formula  system  method  remark  E_seg (vs. middle of the slab, negative = favorable) [eV per Si]
free-standing (101) slab of tetragonal (P42/nmc) HfO2 with 6 cation layers  indexed on a 3.6 × 3.6 × 5.2 Å cell, with 2 H2O taken up on each face, doped with 1 Si for Hf per 45 Å² cell, dopants in the outermost cation layer at the face with the lower vacuum level before doping  r2SCAN on r2SCAN+rVV10 geometries  the same calculation in r2SCAN+rVV10 missed its lab check; includes the doped film's leaving its phase  -0.889
slab model of the antipolar orthorhombic Pbca ZrO2 (001) surface (free-standing, 6 cation layers)  Miller indices referred to the 10.1 × 5.3 × 5.1 Å cell, unpassivated, 1 Si_Zr per 53 Å² surface cell, dopants in the outermost cation layer  one-shot HSE06 on r2SCAN+rVV10 orbitals and geometries  the same calculation in r2SCAN+rVV10 missed its lab check  -2.485